Simulation summary

When Eu1 Fe2 Si2 in I4/mmm is calculated with r²SCAN, the bulk elastic modulus is 91 GPa.